Simulation summary

r²SCAN+SOC run on RbLi2AsBr6 (R-3) finished: formation energy = -1.39 eV/atom
DFT-LDA run on Ti2CAs (P6_3/mmc) finished: formation energy = -1.01 eV/atom
PET-MAD-S 1.6 (machine-learned potential) run on Ra2SrBr6 (P-62m) finished: formation energy = -2.56 eV/atom
PBEsol+D3(BJ) run on CdHg3STe3 (Amm2) (remark: doubtful: it includes the strain energy of another functional's geometry) finished: formation energy = -0.12 eV/atom
mBEEF run on IrAgCu2Al4 (Cmm2) finished: formation energy = -0.39 eV/atom
DFT-LDA run on SrGaN (P4/nmm) finished: formation energy = -1.00 eV/atom
MACE-MPA-0 (machine-learned potential) run on chalcopyrite-ordered GaAs0.5Sb0.5 finished: formation energy = -0.24 eV/atom
DFT (PBEsol) run on PbSi3Ge4 (Pm) finished: formation energy = 0.14 eV/atom